First-principles data

| formula | space group | case | observed | method | remark | E_surf [J/m²] |
|---|---|---|---|---|---|---|
| (100)-oriented theta-Al2O3 surface | - | - | Al2O3 (phase not stated): mean surface energy = 0.905 J/m² (face) | r2SCAN+rVV10 | - | 1.00 |
| Nb3W intermetallic | Fm-3m | (111) surface plane | - | r²SCAN | - | 2.75 |
| K4ThO4 (potassium thorium oxide) | P-1 | (11-1) surface plane | - | r²SCAN | perhaps lowered by a distortion | 0.36 |
| Ti4NbGe3 (titanium niobium germanide) | P-31m | (10-10) surface plane | - | r²SCAN | - | 2.14 |
| Ti3ZnO (titanium zinc oxide) | Pm-3m | (211) surface plane | - | PBEsol | - | 2.03 |
| (100)-oriented luzonite-type In0.25Ga0.75As surface | - | - | - | r2SCAN+rVV10 | - | 0.97 |
| Tb7MnBr12 | R-3 | (10-10) surface | - | r²SCAN | - | 0.19 |
| Zr3Ru | I-42m | (110) surface | - | r²SCAN | - | 1.71 |
| Cu2B2TeS3 | C2 | (210) surface | - | r²SCAN | - | 0.34 |
| Al2Ge2O7 | C2/c | (11-2) surface | - | r²SCAN | - | 1.41 |
| Ca2HgZnS4 (calcium mercury zinc sulfide) | I-42m | (102) surface plane | - | r²SCAN | - | 0.43 |
| MnCoSi4 (manganese cobalt silicide) | I4/m | (213) surface plane | - | r²SCAN | - | 1.52 |
| (110)-oriented K2GeAs2 surface | Ibam | - | - | r2SCAN+rVV10 | - | 0.33 |
| (100)-oriented defect chalcopyrite HgGa2Se4 surface | - | - | - | r²SCAN | - | 0.40 |
| Ta3N (tantalum nitride) | P6322 | (11-20) surface plane | - | r²SCAN | - | 2.85 |
| Fe8Co2Si (iron cobalt silicide) | C2/m | (111) surface plane | - | r²SCAN | - | 2.52 |
| V3MoO6 | R3 | (11-20) surface | - | r²SCAN | - | 1.60 |
| KCa2LaF8 (potassium calcium lanthanum fluoride) | I4/mmm | (110) surface plane | - | r²SCAN | - | 0.54 |
| Sr5V3O12Cl | P63/m | (10-11) surface | - | r²SCAN | - | 0.70 |
| Zr3N (zirconium nitride) | P6322 | (30-31) surface plane | - | r²SCAN | - | 2.08 |
| MnCo3Ge2 (manganese cobalt germanide) | Pmma | (101) surface plane | - | r²SCAN | - | 1.29 |
| La11Ru4Cd9 | Cmmm | (120) surface | - | r²SCAN | - | 0.82 |
| MnCo2Al4 intermetallic | R-3m | (01-12) surface plane | - | r²SCAN | - | 2.03 |
| LiSr2ReO6 | I4/m | (100) surface | - | r2SCAN+rVV10 | - | 0.93 |
| LaCo2Ga9 intermetallic | P6/mmm | (10-10) surface plane, spin-unpolarized | - | PBEsol | - | 1.07 |
| NaNb2O4(AsO4) | P21/c | (120) surface plane | - | r²SCAN | - | 0.71 |
| Mn3TeO6 | R-3 | (10-11) surface | - | r2SCAN+U | - | 0.93 |
| V5Si3 | I4/mcm | (110) surface | - | r²SCAN | - | 2.77 |
| KLiZnO2 (potassium lithium zinc oxide) | C2/m | (001) surface plane | - | r²SCAN | - | 0.43 |
| Ti5P3 (titanium phosphide) | Pnma | (111) surface plane | - | r²SCAN | - | 1.82 |
| (11-20)-oriented hexagonal antiperovskite Ba3SbN surface | - | - | - | r2SCAN+rVV10 | - | 0.70 |
| Sc5Pd4Si6 (scandium palladium silicide) | Immm | (103) surface plane | - | r2SCAN+rVV10 | - | 1.87 |